Calculated properties

bond scission of adsorbed CCCHCO that gives CCHCC* and O* on copper (111) / optB88-vdW//rev-vdW-DF2 (remark: the same calculation in rev-vdW-DF2 missed its lab check) / activation barrier from the adsorbed reactant 1.88 eV
the reaction Hf(N(CH3)2)2* → Hf(N(CH3)2)* + N(CH3)2* on Hf/N-terminated HfN(100) / RPBE//rev-vdW-DF2 (remark: the program warned about an electronic state) / activation barrier from the adsorbed reactant 1.49 eV
MoO(NH)Cl(ad) → MoONCl(ad) + H(ad) on β-Mo2N(001) (Mo/N-terminated) / r²SCAN+rVV10//rev-vdW-DF2 (remark: the same calculation in rev-vdW-DF2 missed its lab check) / activation barrier from the adsorbed reactant 0.99 eV
formation of SiBr2Cl* and an adsorbed chlorine atom from SiBr2Cl2* on silicon-terminated C49-type TiSi2(021) (Miller indices for a < c < b) / rev-vdW-DF2 (remark: this method missed its lab check) / activation barrier from the adsorbed reactant 0.51 eV / energy of the transition state relative to the gas-phase reactant 0.10 eV